First-principles data

According to DFT-r2SCAN, dipotassium sodium hexafluoroaluminate (Fm$\bar{3}$m) (biaxial ε$_{∥}$ = +2%, (111) plane) has a calculated smallest direct gap of 7.984 eV.
At the DFT-PBEsol level, tetragonal perovskite PTO (ε_[001] = +3.6%, uniaxial) (remark: doubtful: it relaxed to a cell whose proportions differ from the given one's by over 8%) shows a calculated band gap of 1.7 eV.
At the DFT-PBE level, InVCSn (P3m1) (at 1 GPa) shows a volume of 20 Å³ per atom.
At the DFT-PBE level, SrCuNiAs$_{2}$ (I$\bar{4}$m2) (ε_[100] = +3%, uniaxial) (remark: doubtful: it includes the strain energy of another functional's geometry) shows an energy relative to the unstrained cell of -1.409 meV/atom.
According to DFT-PBEsol, YGa$_{3}$ (P6$_{3}$/mmc) has a formation energy of -0.6 eV per atom.
According to DFT-r2SCAN, cubic zirconium trialuminide has a bulk modulus of 112 GPa.
According to DFT-r2SCAN, PbZnSe$_{2}$ (P$\bar{6}$m2) has a hole mass (harmonic mean over directions) of 1.100 m_e.
At the DFT-PBEsol level, ordered Hf$_{0.5}$Ti$_{0.5}$Ge (Pmma) shows a volume of 17 Å³ per atom.
According to PBE+D3(BJ), Sb2Se2Te (R-3m) (+1% biaxial strain in the (0001) plane) has a strain normal to the (0001) plane of -1.139 %.
According to DFT-r2SCAN, W3Mo2Si10 (Fmmm) has a density of states within about 0.4 eV of the Fermi level of 0.096 states/eV per atom.
At the DFT-PBEsol level, L10 PdFe (P4/mmm) shows a Drude plasma energy (along c) of 6.330 eV, a resistivity times mean free path, ρλ (mean over directions) of 7.989 10⁻¹⁶ Ω m², a resistivity times mean free path, ρλ (in the basal plane) of 7.498 10⁻¹⁶ Ω m² and a resistivity times mean free path, ρλ (along c) of 9.190 10⁻¹⁶ Ω m².
At the SevenNet-l3i5 (machine-learned potential) level, Sr4ZrO6 (R-3c) shows a volume of 16 Å³ per atom.
According to PET-OMat-S (machine-learned potential), GaAlNP (P3m1) (at 6 GPa) has a lowest optical phonon at the zone centre (negative if imaginary) of 61.48 cm⁻¹.
According to DFT-PBE, HoCoCd$_{2}$Ga$_{3}$ (P$\bar{4}$m2) (biaxial ε$_{∥}$ = +1.5%, (001) plane) has a net magnetic moment of 0.5 μB per atom.
At the GFN1-xTB (tight binding) level, Ga$_{5}$AlP$_{6}$ (Cm) (biaxial ε$_{∥}$ = +1.5%, (001) plane) shows a volume of 23 Å³ per atom.
According to DFT-r2SCAN, SrAl$_{2}$PbO$_{6}$ (P4/mmm) has a calculated band gap of 0.0 eV.